r²SCAN predicts that Ag3NaO2 (010) [Ibam] has a surface energy of 0.80 J/m².
r²SCAN gives Al2Li2SiO6 [C222] a calculated band-gap energy of 5.25 eV.